Calculated properties

## product complex of the gas-phase ligand exchange Cu(dmap)2 + AlH3 → CuH(dmap) + AlH2(dmap), doublet; dmap: 1-dimethylamino-2-propoxide
ωB97M-V//ωB97X-D3(BJ) results
remark: not checked against measurements
enthalpy minus the summed enthalpies of the isolated reactants, all at 298 K: -277.2 kJ mol⁻¹

## water-induced Ge–H bond scission in the Ge(GeH3)(OH)2–H cluster model of Ge in aqueous media, alt. to lowest path found, direct mechanism with no adduct intermediate, pure H₂O, 3 additional explicit H₂O
LC-ωPBE-D3(BJ)/SMD//B3LYP-D4 results
remark: this method missed its lab check; ωB97M-V's barriers for Ge and SiGe are far above those from measured etch rates
effective activation Gibbs energy at 25 °C (maximum rise above the lowest preceding minimum, reactants included): 155.8 kJ mol⁻¹